Pt6CrV (P-6m2)
functional: r2SCAN
m(V): 1.39 Bohr magnetons